Computed values

| formula | method | r(Ta–S) for the bond formed in the first product [Å] | Mayer bond order of the first product's new tantalum–sulfur bond | Hirshfeld charge q(Ta) in the first product [e] | r_H–Cl (new bond in product 2) [Å] | Mayer bond order (MBO) of the newly formed H–Cl bond in the second product |
|---|---|---|---|---|---|---|
| gas-phase reaction TaCl5 + CH3SH → Ta(CH3S)Cl4 + HCl | ωB97X-D3(BJ) | 2.34 | 1.32 | 0.55 | 1.28 | 0.99 |